Q: What does DFT-PBEsol give for α2-Ti₃Al?
A: The formation energy is -0.3 eV/atom.
As measured, it has a formation enthalpy of -23.5 kcal/mol (298 K).

Q: What does DFT (LDA) give for ZnGaAlO₄ [Imma, #74] (+3% biaxial strain in the (100) plane)?
A: The energy relative to the unstrained cell is 21.54 meV/atom and the mean in-plane stress, positive in tension is 11.56 GPa.

Task: estimate the DFT-PBE result for Ti₄VCN₄ [R3m, #160] (-0.5% uniaxial strain along [0001]).
Answer: lattice constant a 3.000 Å, lattice constant c 36.48 Å, density 5.440 g/cm³, mean distance to the nearest neighbour 2.103 Å, shortest distance from C to its first shell of neighbours 2.071 Å and longest distance from C to its first shell of neighbours 2.118 Å

Task: estimate the PBE+D3(BJ) result for SnMoSe4 [P-3m1].
Answer: volume 22 Å³/atom

Q: What does DFT-PBEsol give for Nb₂CN [R3̄m, #166] (-1% biaxial strain in the (10-10) plane)?
A: The density of states within about 0.2 eV of the Fermi level is 0.317 states/eV per atom, the mean Fermi velocity is 7.389 10⁵ m/s, the energy relative to the unstrained cell is 4.589 meV/atom and the mean in-plane stress, positive in tension is -6.491 GPa.

Task: estimate the LAK result for HfTi₂N₃ [I4/mmm, #139].
Answer: density of states within about 0.2 eV of the Fermi level 0.376 states/eV per atom

Q: What does DFT-PBEsol give for CdSiN₂ [R3m, #160] (on the lattice of ZnSiN2)?
A: The lowest optical phonon at the zone centre (negative if imaginary) is 47.87 cm⁻¹.

Q: What does DFT (LDA) give for GaB₃N₂P₂ [P6̄m2, #187]?
A: The volume is 13 Å³/atom.

Q: What does r2SCAN+D3(BJ) give for AuBi₃ [P4/mmm, #123] (at 3 GPa)?
A: The density of states within about 0.2 eV of the Fermi level is 0.424 states/eV per atom and the mean Fermi velocity is 11.73 10⁵ m/s.

Task: estimate the DFT-PBEsol result for YGaAl₂N₄ [P4̄2m, #111] (+3.6% shear strain between [110] and [001]).
Answer: hole mass (harmonic mean over directions) 1.711 m_e, energy relative to the unstrained cell 3.736 meV/atom and shear stress 2.693 GPa

Q: What does DFT-PBEsol give for Ga₄N₂PAs [Pm, #6] (+0.8% biaxial strain in the (010) plane)?
A: The density of states within about 0.2 eV of the Fermi level is 0.114 states/eV per atom, the energy relative to the unstrained cell is 1.322 meV/atom and the mean in-plane stress, positive in tension is 1.646 GPa.

Q: What does DFT-PBE give for ScPb₂NbO₆ [Amm2, #38]?
A: The hole mass (harmonic mean over directions) is 0.640 m_e.

Task: estimate the SevenNet-0 (machine-learned potential) result for BaPbZr₂O₆ [Pmm2, #25] (-0.5% uniaxial strain along [010]).
Answer: energy relative to the unstrained cell 0.227 meV/atom and uniaxial stress, positive in tension -0.977 GPa

Task: estimate the DFT (LDA) result for a sheet of Zr2WTiSe8.
Answer: work function 5.3 eV

Task: estimate the PBEsol+D3(BJ) result for In₂GaAlN₄ [P1, #1] (P1 order with 56% unlike pairs) (remark: doubtful: it includes the strain energy of another functional's geometry).
Answer: formation energy -0.6 eV/atom

Task: estimate the DFT-PBEsol result for InAlN₂ [P3m1, #156] (+3% uniaxial strain along [0001], other dimensions held).
Answer: mean electron effective mass 0.11 m_e

Task: estimate the DFT (LDA) result for MoReS₂Se₂ [P3m1, #156].
Answer: density of states within about 0.4 eV of the Fermi level 0.465 states/eV per atom and largest spin moment on one atom 0.000 μB

Q: What does PET-OMat-S (machine-learned potential) give for PdAuSn₈ [C222, #21]?
A: The shear modulus (Hill average) is 15.60 GPa and the Young's modulus (Hill average) is 42.39 GPa.

Task: estimate the DFT-PBE result for Si2GeO6 [C2] (remark: doubtful: it includes the strain energy of another functional's geometry).
Answer: formation energy -2.3 eV/atom

Q: What does DFT-PBEsol give for rutile TiO₂ (+0.5% biaxial strain in the (001) plane)?
A: The strain normal to the (001) plane is -0.316 %.

Q: What does DFT (LDA) give for Hg₃Bi₂ [Pn3̄m, #224]?
A: The volume is 32 Å³/atom.

Q: What does DFT (r2SCAN) give for rocksalt CsF [Fm3̄m, #225]?
A: The computed band gap is 6.1 eV.
In experiments on it, the band gap is 9.9 eV (rocksalt).

Task: estimate the DFT-PBEsol result for MnB₂ [P6/mmm, #191] (+1.6% biaxial strain in the (0001) plane).
Answer: lattice constant a 3.036 Å, lattice constant c 2.851 Å, density 5.587 g/cm³, mean distance to the nearest neighbour 1.922 Å, shortest distance from Mn to its first shell of neighbours 2.259 Å and longest distance from Mn to its first shell of neighbours 2.259 Å
Experimentally, unstrained MnB2 (P6/mmm) has a = 3.009, c = 3.039 Å. Experimentally, unstrained MnB2 (hexagonal, P6/mmm) has a density of 5.3 g/cm³ (298 K).

Q: What does DFT-PBEsol give for GeBiSbTe4 [C2/m]?
A: The volume is 30 Å³/atom.

Q: What does DFT-PBE give for Cs₃RbPt₂Cl₁₂ [P4̄m2, #115] (+6.75% shear strain between [001] and [100])?
A: The static dielectric constant is 7.

Task: estimate the DFT-PBE result for ZnIn2SiO6 [P-6m2].
Answer: elastic constant C44 51.24 GPa

Task: estimate the DFT-PBEsol result for Ga₂AlAs₃ [Imm2, #44] (-0.8% uniaxial strain along [010]) (remark: without LO-TO splitting).
Answer: highest zone-center phonon frequency 358 cm-1

Q: What does PBE+D3 give for In₂GaP₃ [Cm, #8] (P1 order) (remark: doubtful: it includes the strain energy of another functional's geometry)?
A: The energy relative to the Imm2 order is 5.646 meV/atom.

Task: estimate the DFT-PBEsol result for HgS [P63mc] (-2% uniaxial strain along [11-20]).
Answer: energy relative to the unstrained cell 1.367 meV/atom and uniaxial stress, positive in tension -0.858 GPa

Task: estimate the DFT-PBE result for Nb₃W₃C₅ [Cm, #8] (+1.6% biaxial strain in the (001) plane, other dimensions held).
Answer: computed band gap 0.0 eV

Task: estimate the DFT-PBE result for ScPb2TaO6 [Pmm2] (-3% uniaxial strain along [100], other dimensions held).
Answer: computed smallest direct gap 2.768 eV

Task: estimate the revTPSS result for Cd4Te3Se [P-43m].
Answer: computed smallest direct gap 0.752 eV